DFT results

According to r²SCAN+rVV10, the band of the O-H stretch of weakly hydrogen-bonded OH bonded to Si (2 modes per cell) at the reacting site before the step O-H* + SiMe2(NMe2)2 → O-SiMe2(NMe2)* + HNMe2 on hydroxylated (101) face of α-cristobalite SiO2 with 4.9 OH nm⁻² present as single silanols (1.6 nm² cell) (remark: such values missed their lab check in r2SCAN+rVV10; rough for a hydrogen-bonded group) has an anharmonic frequency (Morse estimate) of 3499 cm-1.

According to r²SCAN with semicore states, an O atom (bonded to 1 Ga and 2 Zn at 1.83 to 1.98 Å) in amorphous InGaZnO4 (defect-free, quenched sample 7) (remark: such values missed their lab check; a learned potential made the glass) has an electric quadrupole coupling constant C_Q of the O-17 nucleus of 2.62 MHz.

According to HSE06-D3(BJ)//r²SCAN+rVV10, MoCl5 adsorbed on a full inhibitor layer of butanethiol (bound by BuSH + OH* → C4H9S* + H2O; 4.1 per nm²) on a-MoO3 surface (4.1 OH nm⁻²) representing the native oxide of molybdenum (1.46 nm² cell) (remark: not checked against measurements; one patch of a glass that a learned potential made) has an E_ads of the molecule (negative = bound) of -0.90 eV.

At the ωB97M-V//ωB97X-D3(BJ) level, gaseous CF3OCHF2 (name: difluoromethyl trifluoromethyl ether) (remark: not checked against measurements; unsure, as CCSD(T) disagrees; spin-contaminated) shows a negative-ion vertical detachment energy (ion made up of loosely held fragments) of 5.29 eV.

At the a collision-limit estimate on PBE0-D3(BJ) level, the gas-phase reaction GaBr3 → GaBr2 + Br (remark: not checked against measurements) shows an upper-bound log10 k(p→∞) at 200 °C, with k in s⁻¹ of -19.4, an upper-bound log10 k(p→∞) at 300 °C, with k in s⁻¹ of -13.0 and an upper-bound log10 k(p→∞) at 400 °C, with k in s⁻¹ of -8.6.

According to scalar-relativistic r²SCAN, a single gas-phase pair of neutral I and Tl atoms (lowest electronic state found, positive if the Tl end is positive) has a dipole moment at a separation of 1.5 Å of -2.19 D, a dipole moment at a separation of 1.6 Å of -2.04 D, a dipole moment at a separation of 1.8 Å of -1.58 D, a dipole moment at a separation of 2 Å of -0.81 D, a dipole moment at a separation of 2.2 Å of 0.25 D and a dipole moment at a separation of 2.4 Å of 1.49 D.

At the r²SCAN on r²SCAN+rVV10 geometries level, an N atom (in C8H24N4Ta; bonded to 2 C and Ta, and to Ru of the surface; N-C 1.46 to 1.47 Å, N-Ta 2.08 Å, N-surface Ru 2.25 Å) of reacted Ta(NMe2)5 (split into C8H24N4Ta (on Ru) and C2H6N (on Ru)) on bare Ru(0001) (coverage 0.99 per nm²) (remark: other products may be lower) shows a Bader effective charge of nitrogen in the ground state of -1.21 e, a Bader charge on N in the core-hole state, including the charge of the hole of -1.19 e and a Bader electrons gained by the adsorbate upon core-hole creation (overestimates the charge transfer) of 0.76.

At the r2SCAN level, GaAs:S (F-43m, N_S = 3.4×10²⁰ cm⁻³, 1.56% of As sites) (periodic array of neutral dopants, at the undoped r2SCAN lattice, no spin-orbit coupling) (remark: the same calculation in HSE06 missed its lab check) shows a calculated bandgap shift of the undoped host with the same number of added electrons and a uniform compensating background of -0.002 eV.

At the RPBE on rescaled rev-vdW-DF2 geometries level, Cl in place of one Si atom in the top plane of the Si-terminated MnP-type RhSi(011) surface (axes b < a < c, Cl relaxes off the site) (remark: the same calculation in rev-vdW-DF2 missed its lab check on pure metals; metastable, as the impurity lies lower away from the site) shows an E_f(Cl_Si) vs. HCl(g) − 0.5 H2(g) and solid Si of 1.29 eV and an energy of the impurity at this site relative to the same kind of site 4.2 Å deep (negative means more stable here) of -2.68 eV.

According to B3LYP-D4/C-PCM, Si-Si bond cleavage in SiH(SiH3)(OH)-SiH3 (a cluster model of silicon) by HF2⁻ in aqueous solution (3 further explicit waters, etchant at 1 mol/L, associative path) (remark: this method missed its lab check) has an increase in Gibbs energy at 25 °C across the pair of points setting the barrier in ωB97M-V of 86.8 kJ mol⁻¹.

According to RPBE on r²SCAN geometries, a Li-for-Si substitution in cobalt silicide (CoSi2) (space group Fm-3m) (remark: not checked against measurements) has a Li impurity formation energy, referenced to bulk Li and bulk Si of 1.30 eV.

According to r²SCAN on HSE06 geometries, an O interstitial in β-Ga2O3 (space group C2/m) (charge +1, spin 1/2, about C1 symmetry, nucleus: O with 1 O at 1.31 Å and 2 Ga at 2.05 to 2.06 Å, part of the defect, 1.31 Å from the atom with the most spin) has an oxygen-17 quadrupole coupling constant (QCC) of -13.1 MHz and a spin-up minus spin-down electron count in the atom's Voronoi cell of 0.396 electrons.